Formula; System; Method; Remark; Result
V(NEtMe)4 adsorbed on hydroxylated α-Al2O3(0001), with 15.3 bridging OH per nm²; coverage 0.73 per nm², intact; RPBE-D3//r2SCAN+rVV10; not checked against measurements; adsorbate binding energy E_b (more negative = stronger binding) -1.07 eV
gaseous V(NH2)4; name: tetraamidovanadium; ωB97X-D3(BJ); -; zero-point vibrational energy 2.756 eV
gas-phase dissociation Ti(SiMe3)Cl3 → TiCl3 + SiMe3; -; ωB97M-V//ωB97X-D3(BJ); not checked against measurements; 0 K bond dissociation energy 1.90 eV
Hf₀.₅Zr₀.₅O₂ in the tetragonal P42/nmc phase with 6.25% cerium substitution on the cation sublattice; clamped to the polar phase's (111) plane at -1% biaxial strain, in its own lowest orientation, one quasi-random Hf15Zr15Ce2O64 cell; r2SCAN+rVV10; "this method missed its lab check; functionals disagree widely"; "orientationally averaged static dielectric constant, clamped cell 77.6; clamped out-of-plane static dielectric constant, with the fourfold axis tilted about 55° from the normal 120.0; lowest principal low-frequency permittivity at constant strain, electronic plus ionic 19.0; ε_2^S (static, ε_1^S ≤ ε_2^S ≤ ε_3^S, principal values) 49.8; highest principal static relative permittivity at constant strain 164.0"
gas-phase negative ion formation via e⁻ + SnH₃Cl → SnH₂Cl⁻ + H; -; PBE0-D3(BJ)//ωB97X-D3(BJ); not checked against measurements; E_th (thermochemical, 0 K) 0.54 eV
BaTiO₃ perovskite; (111) film at -2% biaxial strain, space group R3m, pseudocubic axes a ≤ b ≤ c; r2SCAN+rVV10; not checked against measurements; "a 3.965 angstrom; length of lattice vector b 3.965 angstrom; unit cell parameter c 3.965 angstrom; V_f.u. 62.29 Å^3; average cation–anion–cation bond angle between linked octahedra 173.4 deg; maximum absolute deviation of the lattice angles α, β, γ from 90° 1.1 deg"
β-trisilicon tetranitride; Rhᵢ, in its lowest form at each charge; DD-r2SCAN; "the supercell may bias an open shell's anisotropy; not checked against measurements"; "lowest of the three principal elastic dipole components, charge +1, Fermi level pinned to the VBM (positive = lattice dilation) 3.9 eV; middle principal elastic dipole moment at charge +1, Fermi level at VBM (sign convention: positive expands the crystal) 5.8 eV; elastic dipole tensor, max. principal value (q = +1, E_F at VBM, > 0 for expansion) 5.8 eV"
neutral loss of Ru(O)H from rearranged gaseous Ru(O)H₂⁺ yielding H⁺; -; ωB97M-V//ωB97X-D3(BJ); not checked against measurements; ΔE_diss(0 K) 8.35 eV